At the PBE level, BaRh2Si2 in I4/mmm, tetragonal shows an energy of formation of -0.9 eV/atom. At the r2SCAN+rVV10 level, V2Mo2O11 in P-1, triclinic shows a volume of 13 Å³/atom.